First-principles data

formula; symmetry; method; remark; magnetic moment per atom [μB/atom]
Ag2P3; C2/m; r²SCAN; -; 0.00
colquiriite LiCaAlF₆; -; r²SCAN; -; 0.00
Y₂IrGa₃; Cm, monoclinic; r2SCAN+rVV10; -; 0.00
beta-GaAlO₃; -; r²SCAN; -; 0.00
LaSc₂O₄; Cmcm, orthorhombic; r²SCAN; -; 0.00
Mn₁₃Fe₂; C2/m, monoclinic; r²SCAN; the magnetic order is undecided; 0.00
pyrite-type IrO₂; -; r2SCAN+rVV10; -; 0.19
Ba₃SrSnO₆; R-3c, rhombohedral; r²SCAN; -; 0.00
V₂Rh₅Si; P4/mmm, tetragonal; r²SCAN; the magnetic order is undecided; 0.06
CsBC₂F₈; P2₁/m, monoclinic; r²SCAN; -; 0.00
Pa₁₅SbN₁₆; Im-3m, cubic; r²SCAN; -; 0.00
In3Te4; P-3m1; rev-vdW-DF2; -; 0.00
ErBi; Fm-3m; revTPSS; 4f moments left out; 0.00
LaMgPdSi₂; P4/nmm, tetragonal; r2SCAN+rVV10; -; 0.00
Sc₃MoN₄; Pm-3m, cubic; HSE06; -; 0.00
CuBi₂As; P4/mmm, tetragonal; r²SCAN; -; 0.00
K₃BiTe₃; P2₁3, cubic; HSE06+D3; -; 0.00
Au₂Ge; Pbcn, orthorhombic; r²SCAN; -; 0.00
skutterudite RhSb₃; -; OFR2; -; 0.00
Hf₂AlB; P6₃/mmc, hexagonal; r²SCAN; -; 0.00
Na₁₂Co₄TaO₄(CO₃)₄(PO₄)₃; P1, triclinic; r2SCAN+U; -; 0.00
Te2O5; P21; r²SCAN; -; 0.00
V₂WMo; F-43m, cubic; r²SCAN; -; 0.00
SrPb₃O₄; P-62c, hexagonal; r²SCAN; -; 0.00
Y₃ReC₃; Cmcm, orthorhombic; r2SCAN+rVV10; the magnetic order is undecided; 0.07
MgZn15Ti16O48; R3; HSEsol; -; 0.00
TiTa₂N₄; Cmcm, orthorhombic; r²SCAN; the magnetic order is undecided; 0.02
Ce3Cu4Si4; Immm; r²SCAN; the magnetic order is undecided; 0.00
MgMn₂(PO₄)₂; P2₁/c, monoclinic; r2SCAN+U; -; 0.00
Sr2CuSn6; Amm2; r²SCAN; -; 0.00
Cd5TeS4; I-4; r2SCAN+rVV10; -; 0.00
Ca₅Mg; P-62m, hexagonal; r²SCAN; -; 0.03